First-principles data

When LaScMo10 in I4/mmm is calculated with HSE06, the theoretical bandgap energy is 0.00 eV.
We ran rSCAN on silicon carbide in No. 136 and found that its theoretical bandgap energy is 2.46 eV. Experiment gives SiC (phase not stated) a band gap of 2.3 eV (298 K, one of two polymorphs).
When VW in Fd-3m (-0.75% biaxial strain in the (111) plane) is calculated with optB88-vdW, the theoretical bandgap energy is 0.00 eV.
We ran HSE06 on Pt3ScLu2Li3Si3 in No. 44 and found that its theoretical bandgap energy is 1.35 eV.
We ran r2SCAN on ZrTlCsF6 in No. 149 and found that its theoretical bandgap energy is 5.54 eV.
We ran r2SCAN on Ru2ZrSi in No. 225 (same cell size and shape as TiRu2Si) and found that its theoretical bandgap energy is 0.43 eV.
We ran HSE06 on Rb2K2CsF5 in No. 12 (-2% axial strain in the [001] direction) and found that its theoretical bandgap energy is 7.70 eV.
We ran LDA on ZnHg2Cd2Se5 in No. 8 ((001) in-plane biaxial strain of +1.5%, no out-of-plane cell relaxation) and found that its theoretical bandgap energy is 0.00 eV.
When AlGaIn2P3Sb in No. 8 (+2% (001) biaxial strain) is calculated with mBJ, the theoretical bandgap energy is 1.03 eV.
We ran HSE06 on VZrTa3N5 in No. 156 and found that its theoretical bandgap energy is 0.00 eV.
We ran WC on RuZrSe in No. 216 (same cell size and shape as ZrRuTe) and found that its theoretical bandgap energy is 0.00 eV.
We ran LDA on SiS2 in Pna21 and found that its theoretical bandgap energy is 2.84 eV.
When Sb4Se3 in No. 166 (at 3 gigapascals) is calculated with LDA (VWN), the theoretical bandgap energy is 0.00 eV.
We ran HSE06 on SnKH in No. 40 and found that its theoretical bandgap energy is 0.98 eV.
When Hg2Cd3S5 in No. 119 is calculated with LDA, the theoretical bandgap energy is 0.46 eV.
We ran DD-r2SCANH on Al2Mg2O5 in No. 46 and found that its theoretical bandgap energy is 7.01 eV.